Computed values

Sc(acac)3 adsorbed on Sc/Si-terminated ScSi(010) (axes c < a < b) (acac: acetylacetonate) was studied in rev-vdW-DF2 (remark: the program warned about an electronic state), where its shortest Sc–Si bond length between adsorbate and surface equals 2.83 Å, its shortest bond from adsorbate Sc to surface Sc equals 3.31 Å, its shortest O–Sc bond length between adsorbate and surface equals 2.01 Å, its shortest C–Sc bond length between adsorbate and surface equals 2.37 Å, its d_max(C-C) within the adsorbate equals 1.53 Å and its longest scandium-oxygen bond length in the adsorbate equals 2.27 Å.